DFT results

* OH-terminated amorphous SiO2 (4.1 OH nm⁻²), inhibitor layer of acetic acid (bound by AcOH + OH* → C2H3O2* + H2O), 1.45 nm² cell, 0.7 molecules per nm²: r²SCAN+rVV10 (remark: one patch of a glass that a learned potential made; the slab has a lower form) mean d_O-Si at the adsorbate-surface interface 1.66 Å, mean net Bader charge of the largest adsorbed fragment per molecule -0.82 e, Δμ per cell vs. the uninhibited surface (positive for positive end outward) 0.02 e Å
* NH2/NH-terminated amorphous Si3N4 (4.3 NH2/nm², 4.3 NH/nm²), full inhibitor layer of benzoic acid (bound by PhCOOH + NH2* → C7H5O2* + NH3), 1.16 nm² cell, 4.3 molecules per nm²: r²SCAN+rVV10 (remark: one patch of a glass that a learned potential made; the slab has a lower form) mean d_O-Si at the adsorbate-surface interface 1.67 Å, mean net Bader charge of the largest adsorbed fragment per molecule -0.86 e, Δμ per cell vs. the uninhibited surface (positive for positive end outward) -0.08 e Å
* 2×1-reconstructed Si(100) with both atoms of each dimer terminated by one H apiece, inhibitor layer of butylphosphonic acid (bound by BuPO3H2 + H* → PC4H10O3* + H2), 1.18 nm² cell, 0.8 molecules per nm²: r²SCAN+rVV10 (remark: this layer may not form) mean d_O-Si at the adsorbate-surface interface 1.69 Å, mean net Bader charge of the largest adsorbed fragment per molecule -0.89 e, Δμ per cell vs. the uninhibited surface (positive for positive end outward) 0.28 e Å